Computed values

| compound | symmetry | system | theory | remark | result |
|---|---|---|---|---|---|
| tetragonal chromium(II) iodide | I4$_{1}$/amd | - | r2SCAN+rVV10 | - | calculated electronic band gap 0.73 eV |
| CoAu2Mo2Te5 | R-3m | - | r2SCAN+rVV10 | the magnetic order is undecided | maximum atomic magnetic moment μ$_{max}$ 1.66 Bohr magnetons; magnetic polarization J 0.08 T; abs(P(E$_{F}$)) 40 % |
| trigonal SnFe$_{7}$Nb$_{4}$ | P-3m1 | double counting: fixed, bands: r2scan, kelvin: 600 | r2SCAN+DMFT at 600 K with a fixed double counting | - | magnetic-ion contribution to the states at the poorer edge of the DMFT gap (0 if there is no gap or a wide band sets it) 0.00 % |
| tetragonal TiInO | P4/nmm | - | r²SCAN | - | magnetization M 0.00 μ_B/atom |